Simulation summary

Formula	Symmetry	System	Functional	Remark	Result
Al2GaNAs2	#156	-	PET-OMAD-S (machine-learned potential)	-	lowest optical phonon frequency at Γ (imaginary shown as negative) 55.28 cm⁻¹
Ag2Li	#10	under uniaxial strain of +0.5% in the [010] direction	LDA	-	lowest optical phonon frequency at Γ (imaginary shown as negative) 50.65 cm⁻¹
Li4AgF5	I4/mmm	-	SevenNet-l3i5 (machine-learned potential)	-	lowest optical phonon frequency at Γ (imaginary shown as negative) -155.3 cm⁻¹
wurtzite CdTe	P63mc	+1.6% biaxial strain in the (0001) plane	WC	-	lowest optical phonon frequency at Γ (imaginary shown as negative) 24.17 cm⁻¹
NaCl-type InSb	-	+0.5% biaxial strain parallel to (001)	SevenNet-l3i5 (machine-learned potential)	-	lowest optical phonon frequency at Γ (imaginary shown as negative) 26.51 cm⁻¹
GeSSe	-	sheet, +1% biaxial strain in its plane	PBE+D3(BJ)	-	lowest optical phonon frequency at Γ (imaginary shown as negative) 132.6 cm⁻¹
Sc2La3N5	#12	-	MACE-MPA-0+D3(BJ) (machine-learned potential)	-	lowest optical phonon frequency at Γ (imaginary shown as negative) -175.0 cm⁻¹
TiSe2	#137	at 8 GPa	GFN1-xTB (tight binding)	doubtful	lowest optical phonon frequency at Γ (imaginary shown as negative) 202.2 cm⁻¹
SiC7	P-43m	-	PBE	-	lowest optical phonon frequency at Γ (imaginary shown as negative) 525.6 cm⁻¹; average high-frequency dielectric constant 6.508; mean long-wavelength refractive index 2.551; double refraction (ne − no) 0.000
ordered In0.5Ga0.5S	-	free-standing 2D crystal, -0.5% in-plane biaxial strain	MACE-MPA-0 (machine-learned potential)	-	lowest optical phonon frequency at Γ (imaginary shown as negative) 59.31 cm⁻¹
InAgCu2	#216	-	PBEsol	-	lowest optical phonon frequency at Γ (imaginary shown as negative) 114.5 cm⁻¹
L10 NiCo	-	at 10 GPa	PBEsol	-	lowest optical phonon frequency at Γ (imaginary shown as negative) 219.8 cm⁻¹
GaSc5AlN7	#8	-	PET-OMat-S+D3(BJ) (machine-learned potential)	-	lowest optical phonon frequency at Γ (imaginary shown as negative) 115.8 cm⁻¹
OsSb2	#58	under uniaxial strain of -1% in the [100] direction	PET-OMat-S (machine-learned potential)	-	lowest optical phonon frequency at Γ (imaginary shown as negative) 87.80 cm⁻¹
PbBaGe2O6	#123	-	PBEsol	-	lowest optical phonon frequency at Γ (imaginary shown as negative) 51.66 cm⁻¹
AsGa2AlN4	#115	-	PET-OMAD-S (machine-learned potential)	-	lowest optical phonon frequency at Γ (imaginary shown as negative) -170.3 cm⁻¹
Al8TaTi3	#44	-	PET-OMat-S (machine-learned potential)	-	lowest optical phonon frequency at Γ (imaginary shown as negative) 97.22 cm⁻¹
ordered WS0.5Se1.5	#187	-	GFN1-xTB (tight binding)	-	lowest optical phonon frequency at Γ (imaginary shown as negative) 15.71 cm⁻¹
YOBiS2	P4/nmm	-	MACE-MPA-0+D3(BJ) (machine-learned potential)	-	lowest optical phonon frequency at Γ (imaginary shown as negative) 33.89 cm⁻¹
AlB2-type Al2Th	-	+2.4% strain along [0001], no Poisson relaxation	PBEsol	-	lowest optical phonon frequency at Γ (imaginary shown as negative) 136.8 cm⁻¹
AlLaPbO4	#107	-	SevenNet-l3i5 (machine-learned potential)	-	lowest optical phonon frequency at Γ (imaginary shown as negative) 45.89 cm⁻¹
TiNbSi2	#187	-	PBE	-	lowest optical phonon frequency at Γ (imaginary shown as negative) 145.3 cm⁻¹
Ni5Pd	#187	-	EAM (force field)	-	lowest optical phonon frequency at Γ (imaginary shown as negative) 53.11 cm⁻¹
SbB5N6	Amm2	-	GFN1-xTB (tight binding)	-	lowest optical phonon frequency at Γ (imaginary shown as negative) -669.9 cm⁻¹